DFT results

With r2SCAN, we obtain for LiIn2BiS2 in I-4m2 a C33 of 34.38 GPa, a C44 of 21.19 GPa, a Hill-averaged Poisson ratio of 0.311, a polycrystalline longitudinal elastic wave velocity vl of 3.340 km s⁻¹, a shear sound speed (polycrystalline) of 1.749 km s⁻¹ and a Debye temperature (elastic) of 193.4 K.

Calculations on FrNbF6 in R-3 with PBEsol yield a C33 of 20.56 GPa, a C44 of 2.96 GPa, a Hill-averaged Poisson ratio of 0.178, a polycrystalline longitudinal elastic wave velocity vl of 1.727 km s⁻¹, a shear sound speed (polycrystalline) of 1.080 km s⁻¹ and a Debye temperature (elastic) of 131.0 K.

Calculations on Zr2VCo3 in #194 with PBEsol yield a C33 of 324.6 GPa, a C44 of 49.68 GPa, a Hill-averaged Poisson ratio of 0.317, a polycrystalline longitudinal elastic wave velocity vl of 6.005 km s⁻¹, a shear sound speed (polycrystalline) of 3.106 km s⁻¹ and a Debye temperature (elastic) of 431.6 K.

Calculations on Ti3Ir2NiGa3 in #189 with PBEsol yield a C33 of 271.2 GPa, a C44 of 101.4 GPa, a Hill-averaged Poisson ratio of 0.289, a polycrystalline longitudinal elastic wave velocity vl of 5.534 km s⁻¹, a shear sound speed (polycrystalline) of 3.014 km s⁻¹ and a Debye temperature (elastic) of 412.3 K.

Calculations on CaPdAlSi2 in #119 with PBEsol yield a C33 of 214.9 GPa, a C44 of 64.20 GPa, a Hill-averaged Poisson ratio of 0.269, a polycrystalline longitudinal elastic wave velocity vl of 6.320 km s⁻¹, a shear sound speed (polycrystalline) of 3.555 km s⁻¹ and a Debye temperature (elastic) of 456.0 K.

With rVV10, we obtain for La2PbI2 in #164 a C33 of 29.74 GPa, a C44 of 9.99 GPa and a Hill-averaged Poisson ratio of 0.294.

Calculations on Ti4In3 in #176 with PBEsol yield a C33 of 174.9 GPa, a C44 of 18.55 GPa, a Hill-averaged Poisson ratio of 0.366, a polycrystalline longitudinal elastic wave velocity vl of 4.629 km s⁻¹, a shear sound speed (polycrystalline) of 2.129 km s⁻¹ and a Debye temperature (elastic) of 270.1 K.

With PBEsol, we obtain for HfMoAs in #189 a C33 of 312.9 GPa, a C44 of 129.1 GPa, a Hill-averaged Poisson ratio of 0.272, a polycrystalline longitudinal elastic wave velocity vl of 5.418 km s⁻¹, a shear sound speed (polycrystalline) of 3.033 km s⁻¹ and a Debye temperature (elastic) of 395.1 K.

Calculations on SrAgCu2Sb2 in #164 with PBEsol yield a C33 of 70.64 GPa, a C44 of 25.42 GPa, a Hill-averaged Poisson ratio of 0.377, a polycrystalline longitudinal elastic wave velocity vl of 3.428 km s⁻¹, a shear sound speed (polycrystalline) of 1.522 km s⁻¹ and a Debye temperature (elastic) of 184.4 K.

With LDA, we obtain for SiBiTe3 in P-31m a C33 of 30.07 GPa, a C44 of 13.54 GPa and a Hill-averaged Poisson ratio of 0.272.

Calculations on Mg4Rh5Ge in P4/mmm with PBEsol yield a C33 of 198.2 GPa, a C44 of 75.90 GPa, a Hill-averaged Poisson ratio of 0.288, a polycrystalline longitudinal elastic wave velocity vl of 5.445 km s⁻¹, a shear sound speed (polycrystalline) of 2.972 km s⁻¹ and a Debye temperature (elastic) of 405.8 K.

With PBEsol, we obtain for Rh8Sn in I4/mmm a C33 of 389.3 GPa, a C44 of 145.1 GPa, a Hill-averaged Poisson ratio of 0.305, a polycrystalline longitudinal elastic wave velocity vl of 5.837 km s⁻¹, a shear sound speed (polycrystalline) of 3.092 km s⁻¹ and a Debye temperature (elastic) of 425.5 K.

Calculations on V4W3 in I4/mmm with PBEsol yield a C33 of 372.7 GPa, a C44 of 20.63 GPa, a Hill-averaged Poisson ratio of 0.410, a polycrystalline longitudinal elastic wave velocity vl of 4.928 km s⁻¹, a shear sound speed (polycrystalline) of 1.927 km s⁻¹ and a Debye temperature (elastic) of 269.3 K.

Calculations on Zr5AgSn3 in P63/mcm with HSE06 yield a C33 of 220.8 GPa, a C44 of 49.89 GPa and a Hill-averaged Poisson ratio of 0.279.

With PBEsol, we obtain for IrRh2CoAl4 in #166 a C33 of 391.6 GPa, a C44 of 97.87 GPa, a Hill-averaged Poisson ratio of 0.283, a polycrystalline longitudinal elastic wave velocity vl of 6.266 km s⁻¹, a shear sound speed (polycrystalline) of 3.446 km s⁻¹ and a Debye temperature (elastic) of 489.1 K.

Calculations on Sc2N in #166 with PBEsol yield a C33 of 195.0 GPa, a C44 of 20.46 GPa, a Hill-averaged Poisson ratio of 0.296, a polycrystalline longitudinal elastic wave velocity vl of 6.770 km s⁻¹, a shear sound speed (polycrystalline) of 3.645 km s⁻¹ and a Debye temperature (elastic) of 484.1 K.